zinc-blende BN, point defect Oᵢ, charge state +1, 1 unpaired electron, free-carrier scattering neglected, defect concentration 1 × 10²⁰ cm⁻³ / r2SCAN + T-matrix and Boltzmann transport (remark: this method missed its lab check on dopants that give free carriers; the defect's scattering is probably a little low; leaves out scattering by the defect's spin or reorientation) / average rate of phonon scattering by defects at 3 THz from bond-stiffness changes alone 0.087 ns⁻¹ / average rate of phonon scattering by defects at 4 THz from bond-stiffness changes alone 0.30 ns⁻¹ / average rate of phonon scattering by defects at 6 THz from bond-stiffness changes alone 1.8 ns⁻¹ / average rate of phonon scattering by defects at 8 THz from bond-stiffness changes alone 8.1 ns⁻¹ / average rate of phonon scattering by defects at 12 THz from bond-stiffness changes alone 83 ns⁻¹ / average rate of phonon scattering by defects at 16 THz from bond-stiffness changes alone 84 ns⁻¹
gas-phase reaction GeCl3(OiPr) → GeHCl3 + Me2CO / PBE0-D3(BJ) / magnitude of the imaginary frequency at the transition state 672 cm^-1 / R_TS(C-H) for bond breaking 1.543 Å / R_TS(Ge-O) for bond breaking 1.995 Å / R_TS(Ge-H) for bond formation 1.658 Å
gaseous GaBr3 / PBE0-D3(BJ) / dipole moment 0.00 D / HOMO level -8.67 eV / calculated HOMO–LUMO gap 6.29 eV / zero-point vibrational correction 7.2 kJ mol⁻¹ / S°(298 K) 355 J/(mol K) / harmonic vibrational frequency of the most intense IR band 349 cm^-1
the gas-phase dissociation SnBr2I → SnBr2 + I / r2SCAN-D4//ωB97X-D3(BJ) (remark: not checked against measurements) / bond dissociation energy (BDE) at 0 K 1.03 eV
ZrNiSb (zirconium nickel antimonide) in #62, structure optimized with r2SCAN, axes chosen so that c > a > b / r²SCAN / Sharvin conductance per unit area through the (001) plane 0.281 ×10¹⁵ S/m² / Sharvin conductance per unit area through the (100) plane 0.427 ×10¹⁵ S/m² / Sharvin conductance per unit area through the (010) plane 0.332 ×10¹⁵ S/m² / Sharvin conductance per unit area through the (110) plane 0.346 ×10¹⁵ S/m² / Sharvin conductance per unit area through the (101) plane 0.383 ×10¹⁵ S/m² / Sharvin conductance per unit area through the (011) plane 0.323 ×10¹⁵ S/m²
a single Ir adatom on Mo(110), unreacted with the surface / GGA-PBEsol (remark: the same calculation in r2SCAN+rVV10 missed its lab check) / binding energy relative to the free atom (positive = bound) 8.13 eV
gas-phase dissociative ionization e⁻ + PCl2(NEt2) → PCl(NEt2)⁺ + Cl + 2 e⁻ / r2SCAN-D4//ωB97X-D3(BJ) (remark: not checked against measurements) / thermochemical threshold at 0 K 9.92 eV
TaI₄* → TaI₃* + I* on the Si-terminated TaSi₂(101̄2) surface / rev-vdW-DF2 / r(Ta···I) of the scissile bond in the transition structure 3.49 Å / imaginary frequency of the transition state (magnitude, rigid slab) 14 cm^-1 / q_Bader(ads) at the TS -0.59 e / ZPE difference between transition state and initial state 0.00 eV